| formula | space group | system | functional | remark | result |
|---|---|---|---|---|---|
| monoclinic HfO₂ | No. 14 | iridium-for-hafnium substitution, net spin 1 μB at charge -2 and 0 μB at charge -3 | HSE06 | one charge is never the lowest (negative U) | mass-weighted displacement ΔQ between the charge states (-2/-3) 3.04 amu^½ Å; largest displacement of an atom between the charge states (-2/-3) 0.15 Å |
| InGaZnO4 | P2/m | Zn on In's site, with its cations ordered, on the In site with 6 O neighbours at a mean 2.19 Å, net spin 1 μB at charge 0 and 0 μB at charge -1, in a metastable form at charge -1 | HISS | - | mass-weighted displacement ΔQ between the charge states (0/-1) 4.06 amu^½ Å; largest displacement of an atom between the charge states (0/-1) 0.26 Å |